r²SCAN+rVV10 gives β-SnS [Cmcm] a hole effective mass along c of 0.061 m₀, a hole mass along the a-axis of 0.17 m₀ and a hole effective mass along the b axis of 0.62 m₀. As measured, SnS (orthorhombic, Pnma) has a hole mass of 0.95 m_e (density-of-states) and a hole mass of 0.2 m_e (single crystal, in the basal plane, infrared free-carrier reflection). r²SCAN+rVV10 gives monoclinic Cs3Y2PuSe6 [C2/m] a μ_0M_s of 0.15 T.